Calculated properties

formula, symmetry, case, theory, remark, result
Sr3CaAu2P2, #8, -, GGA-PBEsol, doubtful: it relaxed to a cell whose proportions differ from the given one's by over 8%, formation energy from the elements -0.81 eV/atom
(100)-oriented FrNa2AsS4 surface, #121, film thickness 3.6 Å, HSE, -, "theoretical direct gap Eg,dir 3.026 eV"
AuCu5, #65, -, r²SCAN, -, V/N 12.5 Å³/atom
BeCdHgTe3, Cm, "(010) surface, 6.5 Å film", r²SCAN, -, ionisation energy 5.41 eV